DFT results

DFT-HSE06 predicts that a ruthenium-for-titanium substitution in rutile TiO2 in P42/mnm (charge +1, spin 3/2, about D2h symmetry, nucleus: Ti with 6 O at 1.90 to 2.00 Å, 3.01 Å from the atom with the most spin, mean of 2 alike) (remark: hardly checked against measurements for such a metal) has a ⁴⁷Ti Fermi contact term a_iso of -3.50 MHz and a dipolar hyperfine constant T for ⁴⁷Ti (A∥ = a_iso + 2T) of -0.45 MHz. harmonic transition-state theory on r2SCAN+rVV10//rev-vdW-DF2 predicts that the dissociation of adsorbed Si2H6 into adsorbed SiH3SiH2 and H on CH2CHCH2-precovered Co/Si-terminated CoSi(100) (3.4 CH2CHCH2/nm²) (supercell area of 1.17 nm²) (remark: the same calculation in rev-vdW-DF2 missed its lab check on clean surfaces' barriers; the layer rearranges into a higher form than its reference, and a lower one may exist; the slab's lower magnetic state isn't used) has a log10 of the reverse reaction rate per site in s⁻¹ at unit coverages and 300 °C of 12.8 and a log10 of the reactive sticking coefficient at 300 °C, neglecting site blocking by the layer of 0.0. B3LYP-D4/C-PCM gives NH3-mediated Ge–Si bond hydrolysis in Ge(OH)3–SiH3 (SiGe cluster model) in water (3 additional explicit H₂O, etchant at 1 mol L⁻¹, associative reaction path) (remark: this method missed its lab check; ωB97M-V's barriers for Ge and SiGe are far above those from measured etch rates) a free-energy increase ΔG at 25 °C between the two states identified by ωB97M-V as setting the barrier of 135.5 kJ/mol. DFT-r2SCAN gives an O atom (bonded to 1 In and 2 Ga; 3.04 Å from the defect) at interstitial H (charge -1; as H on metal; nearest metals Ga at 1.6 Å, Ga at 2.1 Å, In at 2.9 Å, Ga at 3.0 Å and Ga at 3.0 Å) in amorphous In-Ga oxide (In:Ga = 1:5) (remark: such values missed their lab check; a learned potential made the glass; usually not the lowest form at this charge) a ¹⁷O QCC (C_Q) of 6.00 MHz and an electric-field-gradient (EFG) asymmetry η of 0.45. DFT-HSE06 gives N_i near the SiO2/Si3N4 interface (in a-Si3N4, 3.1 Å from interface 1, nearest neighbours 1 N + 2 Si (q = +1) and 3 Si (q = -3)) (remark: one site in one model; a metastable level; this method missed its lab check) a defect level (-2/-3) above EV of a-SiO2 of 5.52 eV and an EC − Et (-2/-3, a-SiO2) of 1.96 eV. DD-PBE0 on HSE06 geometries gives an yttrium-for-hafnium substitution in HfZrO4 (hafnium zirconium oxide) in Pc (polar orthorhombic phase, Hf and Zr in alternate (001) planes, charge 0, spin 1/2, about C1 symmetry, nucleus: Hf with 7 O at 2.09 to 2.21 Å, 2.13 Å from the atom with the most spin) (remark: a lower, rearranged state exists; the defect's images may have set the spin's place) a ∫(ρ↑ − ρ↓) dV over the atom's Voronoi cell of -0.009 electrons. r2SCAN ΔSCF on HSE06 geometries predicts that an N atom (bonded to 1 H at 1.01 Å and 3 Ga at 1.94 to 2.02 Å; bonded to the added H; 1.5 Å into the GaN from the interface at the Ga face (0001) of GaN) at interstitial H (charge +1; 1.3 Å into the GaN from the interface at the Ga face (0001) of GaN) in a stack of Al2O3 on GaN(0001) (remark: atoms' shifts narrowly missed their lab check; one small model of the interface; the glass has partly ordered) has a ΔEB(N 1s) relative to the same atom in the defect-free system of 1.16 eV. DFT-r2SCAN gives As on Ge's site next to Bi on Ge's site in diamond-cubic Ge in Fd-3m (at the measured lattice, charge 0) (remark: such values missed their lab check; one k-point can split like atoms by about 0.3 eV) an average change in germanium 2p binding energy from its perfect-crystal value for 3 atoms 2.7 Å from the defect center (initial-state approximation) of 0.10 eV, an average change in germanium 2p binding energy from its perfect-crystal value for 3 atoms 3.9 Å from the defect center (initial-state approximation) of -0.06 eV, an average change in germanium 2p binding energy from its perfect-crystal value for 2 atoms 4.0 Å from the defect center (initial-state approximation) of 0.07 eV, an average change in germanium 2p binding energy from its perfect-crystal value for 3 atoms 4.3 Å from the defect center (initial-state approximation) of -0.09 eV, an average change in germanium 2p binding energy from its perfect-crystal value for 3 atoms 4.9 Å from the defect center (initial-state approximation) of 0.01 eV and an average change in germanium 2p binding energy from its perfect-crystal value for 3 atoms 6.4 Å from the defect center (initial-state approximation) of -0.13 eV. RPBE predicts that diffusion of the interstitial N along the (112)[1-10] symmetric tilt grain boundary in C11b WSi2 (remark: not checked against measurements) has an E_segr vs the same defect in bulk WSi2 (<0 = bound) of -1.28 eV. DFT-r2SCAN predicts that vanadium (V, which isn't a vacancy) on Si's site in 3C-SiC in F-43m (in its lowest form at each charge) (remark: not checked against measurements) has a relaxation volume of the defect with charge 0 of 3.8 Å3, a minimum dE_f/dε over defect orientations for biaxial tensile strain in the (001) plane, charge state 0 of -86 meV/%, a biaxial strain coefficient of the defect formation energy ((001) plane, tensile positive), highest value over all orientations, charge state 0 of -45 meV/%, a strain derivative of the defect formation energy for uniaxial stress along [110] (tensile strain positive), charge state 0, minimum over defect orientations of -46 meV/% and a dE_f/dε for uniaxial stress ∥ [110] (ε > 0 in tension, q = 0, max. over orientations) of -24 meV/%. one-shot HSE06 on r2SCAN+rVV10 orbitals and geometries predicts that a freestanding (111)-oriented HfO2 thin film 6 cation layers thick, cut from the ferroelectric orthorhombic Pca2_1 phase (polar axis c, with 1 × (OH⁻ added on the positive face and H⁺ added on the negative face), doped with 2 N for O and 1 O vacancy per 45 Å² cell, dopants in the outermost cation layer at the polarization's negative face) (remark: the same calculation in r2SCAN+rVV10 missed its lab check; includes a lasting rearrangement of the host; the doped film is only metastable with the dopants in the middle) has a segregation energy E_seg relative to the slab center (negative = favorable) of -0.765 eV per N. r2SCAN on HSE06 geometries predicts that a zinc-for-aluminum substitution adjacent to a magnesium-for-aluminum substitution in wurtzite AlN (charge 0, spin 1, about Cs symmetry, nucleus: N with 3 Al at 1.86 to 1.89 Å and 1 Zn at 1.93 Å, 3.18 Å from the atom with the most spin, mean of 2 alike) has a CQ(¹⁴N) of 1.27 MHz and a ∫(ρ↑ − ρ↓) dV over the atom's Voronoi cell of 0.139 electrons. rev-vdW-DF2 predicts that the band of the Si-O stretch of O bonded to Mo and Si (mixed with the antisymmetric Mo-O stretch of O bonded to Mo and Si; one mode per cell) at the reacting site after the step O-H* + O-MoOCl3* → (O)2MoOCl2* + HCl (earlier: MoOCl4 binds at O-H and loses Cl as HCl) on a-SiO2 (4.1 OH/nm²) (1.5 nm² surface cell) (remark: such values missed their lab check in r2SCAN+rVV10; one small patch, and a learned potential made the glass; the product may have lower forms) has a harmonic normal-mode frequency of 880 1/cm. rev-vdW-DF2 on r2SCAN+rVV10 geometries gives the reaction Si-O + HCl → Si-Cl + H-O of one molecule with one Si-O bond in a-SiO_x with x = 1.5 (simulation cell: Si44O66) (minimum over the sampled bonds of this type) (remark: the same calculation in r2SCAN+rVV10 missed its lab check on reaction energies; the glass is a bond-switching model) a net reaction energy E_rxn (reference: molecule in vacuum and empty glass matrix, negative values favorable) of -0.16 eV. r2SCAN molecular dynamics predicts that the recoil ejection of Cu from the surface of initially clean Cu(110) with 11.2 Cl atoms added per nm² (outward kick perpendicular to the surface on the Cu atom (3 Cu-Cu plus 3 Cu-Cl surface bonds, 0.84 Å below the top atom), 0.72 nm² supercell at 0 K) (remark: this method missed its lab check on differences between elements' cohesive energies) has an ejection threshold energy, Cu leaving as CuCl of 4.73 eV. ωB97M-V/SMD//B3LYP-D4 predicts that Si-O scission by HOAc (aqueous, SiO2 modeled as the cluster SiF3-OSiH3) (3 additional explicit H₂O, etchant at 1 mol L⁻¹, associative reaction path) (remark: this method missed its lab check) has a free energy of adduct intermediate IM3 with respect to the isolated reactants at 25 °C of 32.7 kJ/mol, a relative Gibbs energy of TS4 (Si-O bond breaking, 25 °C, separated reactants set to zero) of 50.1 kJ/mol and a free energy of the product complex with respect to the isolated reactants at 25 °C of 31.0 kJ/mol.